When IrCu in Pm-3m is calculated with PW91 (remark: doubtful: it includes the strain energy of another functional's geometry), the heat of formation is 0.33 eV atom⁻¹.
When Al1 N4 Sc2 Y1 in Cm, No. 8 is calculated with LDA (remark: doubtful: it includes the strain energy of another functional's geometry), the heat of formation is -2.01 eV atom⁻¹.
When Mo1 P1 in P6_3/mmc, No. 194 is calculated with r²SCAN, the heat of formation is -0.68 eV atom⁻¹.
When Al1 B2 in P6/mmm, No. 191 is calculated with SevenNet-0 (machine-learned potential), the heat of formation is -0.07 eV atom⁻¹. In the lab, it shows a formation enthalpy of -66.94 kJ/mol (298 K).
When In3 P2 Sb1 in Imm2, No. 44 is calculated with r²SCAN, the heat of formation is -0.30 eV atom⁻¹.
When Nb1 Re3 S4 Te4 in R3m, No. 160 is calculated with PET-MAD-S 1.6 (machine-learned potential), the heat of formation is -0.59 eV atom⁻¹.
We ran GGA-PBE on Li6 O4 Zn1 in P4_2/nmc, No. 137 and found that its heat of formation is -1.81 eV atom⁻¹.
When Al2 Ga5 In1 S8 in P3m1, No. 156 is calculated with r²SCAN+D3(BJ) (remark: doubtful: it includes the strain energy of another functional's geometry), the heat of formation is -0.86 eV atom⁻¹.
When AlBN2 in Pmn21 is calculated with GGA-PBEsol, the heat of formation is -1.16 eV atom⁻¹.
We ran GGA-PBEsol on γ-Ge3N4 in Fd-3m and found that its heat of formation is -0.14 eV atom⁻¹. When Ge3N4 (phase not stated) is measured, the formation enthalpy is -63 kJ/mol.
When Al1 C1 Cr1 Ti1 in P3m1, No. 156 (P3m1 site ordering, fraction of unlike pairs = 33%) is calculated with GGA-PBE (remark: doubtful: it includes the strain energy of another functional's geometry), the heat of formation is -0.46 eV atom⁻¹.
When Li6HgCl8 in Fm-3m is calculated with MACE-MPA-0 (machine-learned potential), the heat of formation is -1.65 eV atom⁻¹.